TASK predicts that H interstitial near the amorphous Al$_{2}$O$_{3}$/amorphous In$_{3}$GaZn$_{2}$O$_{8}$ interface (amorphous Al$_{2}$O$_{3}$ layer, 5.8 Å away from interface 1, bonded to 1 oxygen when the charge is +1 and to 2 aluminum when it is -1) (remark: one site in one model; shallow levels aren't counted; its depth differs with its charge) has a stable charge across the gap of amorphous In3GaZn2O8 of 1 e. HSE06 gives O vacancy near the amorphous HfO$_{2}$/amorphous In$_{3}$GaZn$_{2}$O$_{8}$ interface (3.3 Å from interface 1 in a-HfO$_{2}$, coordinated by 4 Hf) (remark: one site in one model; shallow levels aren't counted; a nearby site is lower; a lower state of another sort isn't counted; includes a wider rearrangement of the stack; a lower structure may be missing) a stable charge across the gap of amorphous In3GaZn2O8 of 2 e.